cubic silver(I) tungstate; PBE+D3 (remark: D3 may have made this false); cell volume per atom 14.7 A^3/atom